Simulation summary

When MgV2O5 [Cmcm] (start: r²SCAN) is calculated with spin-polarised G0W0@r2SCAN (with r2SCAN+U's spin-orbit coupling added), the QP gap Eg (G0W0/r2SCAN, with spin-orbit interaction) is 3.51 eV, the splitting between majority- and minority-spin CBMs in r²SCAN-based G0W0 with spin-orbit interaction is 0.00 eV and the E(lowest empty d) − E_CBM (G₀W₀/r²SCAN + SOC) is 0.00 eV.
We ran DFT (r2SCAN) on the (015) face of MoMn2B4 [Immm] and found that its E_vac − EF is 4.5 eV.
When MgMo2O4 [Fd-3m] is calculated with r2SCAN+DMFT at 600 K, the magnetic-ion share of the DOS at whichever edge of that gap has the smaller share is 0.00 %.
We ran DFT (r2SCAN) on PbAl2O5 [Cmcm] and found that its modulus of rigidity is 59 GPa and its E is 158 GPa.
We ran G0W0@r2SCAN (with r2SCAN's spin-orbit coupling added) on Ba11Cd6Sb12 [C2/m] and found that its calculated direct bandgap Eg,dir (G0W0 with SOC) is 0.68 eV and its calculated direct QP gap minus fundamental QP gap (G_0W_0, SOC included) is 0.00 eV.
When Hf2NiAl8 [P4/mmm] is calculated with r2SCAN+DMFT at 600 K with a fixed double counting, paramagnetic, the gap in the paramagnetic DMFT spectral function is 0.0 eV, the effective mass enhancement from dynamical mean-field theory is 1.01, the DMFT Sommerfeld coefficient per mole of formula units is 10.3 mJ/(mol K²), the largest instantaneous local magnetic moment along one axis from DMFT is 0.90 Bohr magnetons and the maximum persistent local magnetic moment along one axis in the paramagnetic state (DMFT) is 0.03 Bohr magnetons.
When CaMg3(CO3)4 [R32] is calculated with r2SCAN+rVV10, the bulk elastic modulus is 114 GPa.
We ran DFT (r2SCAN) on FeNi7 [P4/mmm] and found that its average volume per atom is 11 Å³/atom.
When Al4C2SeS [R3m] is calculated with derived from r2SCAN and from AFQMC on cohesion (with the RPA's size correction), the atomization energy per unit volume calculated with AFQMC is 0.308 eV/Å³.
In the lab, VSi2 (P6422) shows a density of 4.627 g/cm³ (X-ray). We ran DFT (r2SCAN) on C40 VSi2 [P6422] and found that its density ρ is 4.75 g/cm^3, its E_compound − E_competing phases is -109 meV atom⁻¹, its energy of cohesion is 5.12 eV per atom and its DOS at the Fermi level is 0.52 per eV per atom.
When σ-Ni2P2O7 is calculated with r2SCAN+DMFT at 600 K, the proportion of states on the magnetic ions at the poorer edge of the DMFT band gap, defined as 0 if the gap is absent or set by a broad band is 56 %.
When Cu5O2(AsO4)2 [P-1] is calculated with DFT (r2SCAN), the average volume per atom is 12 Å³/atom.
We ran DFT (r2SCAN) on CaRh3Sn2 [P6/mmm] and found that its density ρ is 8.22 g/cm^3, its energy of cohesion is 4.73 eV per atom and its DOS at the Fermi level is 0.41 per eV per atom.
When CoGa4Al [I4/mcm] is calculated with DFT (r2SCAN), the modulus of rigidity is 43 GPa and the E is 112 GPa.
When Sr4Bi3 [I-43d] is calculated with DFT (r2SCAN), the bulk elastic modulus is 31 GPa.
We ran r2SCAN+rVV10 on RaSbO2Cl [Cmcm] and found that its modulus of rigidity is 21 GPa and its E is 54 GPa.